Calculated properties

[optB88-vdW//rev-vdW-DF2] CH₂CHCHCHCHCHCC(ads) → CHCHCHCC(ads) + CH₂CHCH(ads) on Cu(111) (remark: the same calculation in rev-vdW-DF2 missed its lab check): E_TS − E_IS, with the adsorbed reactant as initial state = 1.80 eV
[RPBE//rev-vdW-DF2] the reaction Mo(HCl)(NH)Cl* → Mo(NH)Cl* + HCl* on Mo/N-terminated β-Mo2N(001) (remark: only an estimate, as no saddle converged; the top lies below the separated reactants or products): E_TS − E_IS, with the adsorbed reactant as initial state = -0.09 eV